Calculated properties

rhombohedral CaHg2Te5Zn2 (R3m) / r²SCAN / volume per atom 34.0 Å³ per atom
monoclinic BiSeTe (C2/m) / r²SCAN / volume per atom 32.2 Å³ per atom